DFT results

r2SCAN run on Si vacancy near the interface of coherently strained Si0.75Ge0.25 on a Si(001) substrate, 3.4 Å into the Si0.75Ge0.25 from interface 1, at a site bonded to 4 Si (remark: one site in one model; one charge is only metastable; the same calculation in HSE06 missed its lab check) finished: transition level above valence band of Si0.75Ge0.25 (+2/+1) = -0.26 eV
r²SCAN+rVV10//rev-vdW-DF2 run on the reaction hfac* + N2H4* → Hhfac* + NH2NH* on Ru(0001), Hhfac: hexafluoroacetylacetone (enol), hfac: hexafluoroacetylacetonate (remark: the same calculation in rev-vdW-DF2 missed its lab check; a lower minimum lies just before the saddle) finished: activation barrier from the separately adsorbed reactants = 0.37 eV
harmonic transition-state theory on RPBE//rev-vdW-DF2 run on splitting of chemisorbed Ru(OH) into adsorbed RuO and a hydrogen adatom on Al-terminated RuAl(100) finished: log10 of the forward rate constant in s⁻¹ (200 °C) = -1.4, log10 of the forward rate constant in s⁻¹ (300 °C) = 0.8, log10 of the forward rate constant in s⁻¹ (400 °C) = 2.4, log10 of the backward rate constant in s⁻¹ (300 °C, per site at unit coverages) = 4.2
PW6B95-D3(BJ)//ωB97X-D3(BJ) run on the gas-phase ligand exchange TiCpCl3 + Al(CH3)3 → Ti(CH3)CpCl2 + Al(CH3)2Cl (remark: not checked against measurements) finished: transition-state enthalpy at 298 K (relative to the separated reactants, singlet path, step 1 of 2) = -13.9 kJ/mol
r²SCAN on HSE06 geometries run on α-quartz SiO2 in P3221, (V_{O} + F_{O}) complex, charge 0, spin 1/2, about C1 symmetry, nucleus: O with 2 Si at 1.61 to 1.62 Å, 3.19 Å from the atom with the most spin (remark: in a test radical the isotropic part was over 25% off the all-electron value) finished: isotropic ¹⁷O hyperfine coupling a = -21.6 MHz, axial ¹⁷O hyperfine coupling b (A∥ = a + 2b) = -2.39 MHz
rev-vdW-DF2//r²SCAN+rVV10 run on clean Cu(111) surface, reaction Si(nPr)(OMe)3 → Si(nPr)(OMe)2* + OMe* (Si(nPr)(OMe)3 = trimethoxy(propyl)silane), 1.48 nm² cell (remark: not checked against measurements) finished: reaction energy (from the separated reactants to the adsorbed products, with the surface annealed) = -0.05 eV
r²SCAN+rVV10 run on clean Si(001)-2×1, reaction GeH4(g) → GeH3* + H* (dissociative adsorption) at the two atoms of one dimer (bare Ge and bare Ge), 2.36 nm² cell finished: Ge-Ge distance at the transition state (a bond that the reaction forms) = 2.90 Å, H-Ge distance at the transition state (a bond that the reaction forms) = 1.66 Å, Ge-H distance at the transition state (a bond that the reaction breaks) = 1.87 Å, lower bound on the transition state's imaginary frequency = 296 cm-1
optB88-vdW//rev-vdW-DF2 run on TiF4 adsorbed on Si-terminated C49-TiSi2(021) (axes a < c < b) (remark: the same calculation in rev-vdW-DF2 missed its lab check) finished: adsorption energy (negative if bound) = -0.37 eV, formation energy (against Ti(s), HF(g) and H2(g)) = -6.35 eV
ωB97M-V without VV10//ωB97X-D3(BJ) run on gaseous CH3CHF2, name: 1,1-difluoroethane finished: dipole moment = 2.29 D, mean static electronic polarizability = 4.42 Å³
transition-state theory on optB88-vdW//r²SCAN+rVV10 run on amorphous TiO2 surface of 4.1 OH/nm² carrying the O-MoOF3* product of the MoOF4 step O-H* + MoOF4 → O-MoOF3* + HF, H2 adsorbed, 1.46 nm² cell, gas at 10 Pa (remark: not checked against measurements; one patch of a glass that a learned potential made; the reference surface relaxed to a lower form) finished: log10 of the equilibrium fractional coverage by the intact molecule, ignoring reactions (250 °C) = -8.3
r²SCAN on r²SCAN+rVV10 geometries run on unsupported (101) nanosheet comprising 8 cationic layers of orthorhombic Pca21-Hf0.5Zr0.5O2, polar axis c, Hf and Zr in alternate planes, with 1 × (O²⁻ added on the positive face and O²⁻ taken off on the negative face) per 37 Å² cell (remark: not checked against measurements; it may have no barrier to the lower form; only metastable) finished: vacuum level at the polarization's positive face minus that at its negative face = 2.44 eV
HSE06 ΔSCF on r²SCAN+rVV10 geometries run on amorphous InGaZnO4 surface at a coverage of 6.9 OH per nm², surface O atom (bonded to 2 Zn, and to Hf of the adsorbate; 0.2 Å below the adsorbate-free surface's top heavy atom) beside the adsorbed product of the step O-H* + O-HfCl3* → (O)2HfCl2* + HCl (earlier: HfCl4 binds at O-H and loses Cl as HCl), coverage 0.86 per nm² (remark: its lab check passed, but had no case like this; one small patch, and a learned potential made the glass; the surface is metastable, as it has a lower form; the product may have lower forms) finished: core-level O 1s binding energy (from the vacuum level of the adsorbate-free surface, calibrated to one measured line) = 535.14 eV, core-level O 1s binding-energy shift (relative to the substrate's own line) = 0.61 eV
r2SCAN run on wurtzite GaN in P63mc, B on Ga's site next to Mg on Ga's site, charge -1, C1 symmetry, local vibrational mode: the 3rd highest of 8 (remark: may lie within the host's longitudinal optical band) finished: angle of the motion from the c axis (for the defect's B) = 61 degrees
HSE06 run on wurtzite-type GaN with magnesium substituted on 6.25% and tungsten on 2.08% of the cation sites, stress-free, one quasi-random Ga44Mg3WN48 cell, single domain (remark: the same calculation in r2SCAN+rVV10 missed its lab check) finished: piezoelectric constant d33 = 3.0 pm/V, piezoelectric constant d31 = -1.5 pm/V, piezoelectric constant d15 = -2.9 pm/V, piezoelectric constant d33,f of a clamped film (along c) = 2.23 pm/V
HSE06 on r²SCAN geometries run on amorphous oxide with a metal composition of In:Ga:Zn = 1:2:1, Zn atom (with a share of the trapped electrons; neighbours O at 1.89, 1.98 and 2.04 Å; nearest metal Ga at 2.38 Å; 3.44 Å from the defect) at an O vacancy holding one H (charge -1; as H on metal; the missing O was bonded to 1 In, 2 Ga and 1 Zn; nearest metals Zn at 1.8 Å, In at 2.2 Å, Ga at 2.4 Å, Ga at 3.1 Å and Zn at 3.4 Å) (remark: such values missed their lab check; a learned potential made the glass; it may ionize in a larger cell; metals trap two of the electrons, and in HSE06 such forms are almost never as stable as charge +1) finished: quadrupole coupling C_Q of ⁶⁷Zn = 19.0 MHz, field-gradient asymmetry η = 0.50
RPBE//r²SCAN+rVV10 run on clean (100)-oriented TiN surface, reaction HfCp2Cl2 → Hf(C5H5)2Cl* + Cl* (HfCp2Cl2 = dichlorobis(cyclopentadienyl)hafnium), 1.16 nm² cell (remark: r2SCAN+rVV10 missed its lab check on barriers) finished: activation barrier (from the adsorbed state) = 0.95 eV, transition-state energy (relative to the separated reactants) = 1.17 eV
RPBE//r²SCAN+rVV10 run on unmodified α-Al2O3(0001) surface, etch step CF4(g) → CF2 (on 1 O) + 2 F (each on 1 Al) (CF4 breaking its C-F bond), 1.37 nm² cell (remark: not checked against measurements) finished: adsorption energy before reaction (negative if bound) = 0.12 eV, reaction energy (from the separated reactants to the product) = -2.01 eV
PBEsol ΔSCF on r²SCAN geometries run on rutile GeO2 in P42/mnm, As on Ge's site next to a vacancy of Ge, charge -3, atom: As with 6 O at 1.71 to 1.95 Å, part of the defect (remark: such values missed their lab check) finished: core-level As 3d binding-energy shift (relative to As on Ge's site at charge +1) = -1.73 eV
HSE06 run on diamond cubic Si in Fd-3m, Ga on Si's site next to Ga on Si's site, in its lowest form at each charge finished: relaxation volume (charge 0) = 10.0 Å³, slope of the formation energy with tensile biaxial strain in the (001) plane (charge 0) = -77 meV/%, slope of the formation energy with tensile strain under uniaxial stress along [110] (charge 0, minimum over orientations) = -73 meV/%, slope of the formation energy with tensile strain under uniaxial stress along [110] (charge 0, maximum over orientations) = 2 meV/%
r²SCAN ΔSCF run on amorphous oxide with a metal composition of In:Ga:Zn = 5:1:6, O atom (neighbours In at 2.02 Å (which has 5 O), In at 2.19 Å (6 O), In at 2.20 Å (7 O); 2.93 Å from the defect) at an O vacancy (charge +2; the missing O was bonded to 1 In and 3 Zn; nearest metals Zn at 1.8 Å, Zn at 2.4 Å, Zn at 2.5 Å, Zn at 2.9 Å and In at 3.2 Å) (remark: not checked against measurements; a learned potential made the glass; without the cell's charged background, about 0.2 eV higher per unit of positive charge) finished: core-level O 1s binding-energy shift (relative to its element's mean in the defect-free film) = -0.91 eV
PBE0-D3(BJ)//ωB97X-D3(BJ) run on the gas-phase oxidative addition RhCl(CO) + H2 → RhH2Cl(CO) (remark: the same calculation in ωB97M-V missed its lab check on activation energies) finished: activation enthalpy at 298 K (from separated reactants, triplet path) = 107.0 kJ/mol
PBEsol (partly with r²SCAN force constants) + T-matrix and Boltzmann transport run on 3C-SiC in F-43m, Cd on Si's site, charge -2, no free-carrier scattering, 1e20 defects/cm³, 300 K, relaxation-time approximation (remark: the same calculation in r2SCAN missed its lab check on dopants that give free carriers; the defect's scattering is probably a little low; may not be converged in the phonon mesh; from a small supercell, whose images affect the defect strongly) finished: phonon frequency (below which 50% of the heat is carried) = 3.0 THz, phonon mean free path (below which 50% of the heat is carried) = 250 nm
r²SCAN+rVV10 run on clean GaN(0001)-2×2 with Ga adatoms, strained by +3.0% in its plane, neutral In atom on Ga's site, 1.11 nm² cell finished: Bader charge of the In atom (in an adatom's place) = 0.14 e, Bader charge of the In atom (in the top atomic layer (a site that bears an adatom)) = 0.89 e, Bader charge of the In atom (in the top atomic layer (a threefold site)) = 1.43 e, Bader charge of the In atom (in the third atomic layer) = 1.55 e, Bader charge of the In atom (in the fifth atomic layer) = 1.57 e
r²SCAN+rVV10 run on Br/graphene (single atom, free-standing sheet, C₆-ring vacancy with its 6 edge atoms replaced by O), where it lands (remark: within the noise) finished: harmonic wavenumber of the guest with the sheet held still (highest mode) = 83 cm-1, harmonic wavenumber of the guest with the sheet held still (2nd highest mode) = 32 cm-1, harmonic wavenumber of the guest with the sheet held still (3rd highest mode) = 31 cm-1
ωB97M-V//ωB97X-D3(BJ) run on dissociative attachment process e + SbO2 → O⁻ + SbO in the gas phase (remark: not checked against measurements) finished: thermochemical threshold energy at 0 K = 1.55 eV
r2SCAN run on h-BN in P63/mmc, vacancy of B next to a vacancy of N, at the measured lattice, charge 0 finished: Bader charge of B (mean over 2 atoms 3.4 Å from the defect's centre) = 2.22 e, Bader charge of B (one atom 3.7 Å from the defect's centre) = 2.23 e, Bader charge of N (one atom 3.8 Å from the defect's centre) = -2.23 e, Bader charge of B (one atom 3.8 Å from the defect's centre) = 2.20 e, Bader charge of B (one atom 3.9 Å from the defect's centre) = 2.20 e
B2GP-PLYP-D3(BJ)//ωB97X-D3(BJ) run on gas-phase dissociative electron attachment e⁻ + WF5(NEtMe) → WF4(NEtMe) + F⁻ (remark: not checked against measurements) finished: thermochemical threshold energy at 0 K = 1.17 eV
r²SCAN on r²SCAN+rVV10 geometries run on organosilicate glass (SiCOH) with CH2 as a quarter of its bridges (modelled as Si32C16O48H32), reaction Si-C + H2O → Si-OH + H-C of one molecule with one Si-C bond, at one 1.84 Å bond picked for a low transition state, with the attacked Si bonded to 2 O and 2 C, and the leaving C to 2 H and 2 Si at angles of 105°, 113° and 122° to the bond (remark: barely checked against measurements; the glass is a bond-switching model; probably about 0.2 eV too low, to judge by coupled cluster on molecules) finished: transition-state energy (relative to the free gas and the empty glass) = 1.79 eV, activation barrier (from the molecule's lowest state beside the bond) = 2.06 eV
rev-vdW-DF2//r²SCAN+rVV10 run on fluorinated wurtzite ZnO(10-10), with 11.9 F per nm², reaction Zn* + 2 F* + Hdmae(g) → Zn vacancy + ZnF(dmae)(g) + HF(g) (dmae = 2-dimethylaminoethoxide) at a top Zn atom (originally bonded to 4 F and 1 O), 1.34 nm² cell (remark: r2SCAN+rVV10 missed its lab check on which materials etch; the surface is metastable, as it has a lower form) finished: overall reaction energy per atom removed = 1.95 eV
B2GP-PLYP-D3(BJ)//ωB97X-D3(BJ) run on gaseous Zn(OiPr), name: isopropoxozinc (remark: not checked against measurements) finished: vertical ionization energy = 8.16 eV, vertical electron affinity = 1.39 eV, adiabatic electron affinity = 1.66 eV, anion vertical detachment energy = 1.93 eV
HISS run on interstitial H near the interface of Hf0.5Zr0.5O2/SiO2 on Si(001), 1.6 Å into the amorphous SiO2 from interface 1, the upper (001) face of Si against SiO2, bonded to 1 Si at charge +1, bonded to 1 Si at charge -1 (remark: one site in one model; shallow levels aren't counted; probably a metastable form; its depth differs with its charge) finished: stable charge with the Fermi level at the VBM of Si = 1 e, stable charge with the Fermi level at the CBM of Si = -1 e
LAK on r²SCAN geometries run on amorphous Ga-Zn oxide (Ga:Zn = 2:1), O atom (bonded to 3 Ga; 3.01 Å from the defect) at an O vacancy holding one H (charge +1; as H on metal; the missing O was bonded to 3 Ga; nearest metals Ga at 1.8 Å, Ga at 2.0 Å, Ga at 2.3 Å, Zn at 3.2 Å and Ga at 3.3 Å) (remark: such values missed their lab check; a learned potential made the glass) finished: quadrupole coupling C_Q of ¹⁷O = 6.11 MHz